formula & system & theory & remark & electrostatic potential step (vacuum above minus below) [mV] \\
\hline
bilayer of SnSSe (Se-Sn-S from the bottom) on GaSe in AbbA AbC stacking & stacking sequence read from the bottom up, capital letters denote anions, lattice-matched by strain & HSE06-D3(BJ) on r²SCAN+rVV10 geometries & not checked against measurements & -345.3 \\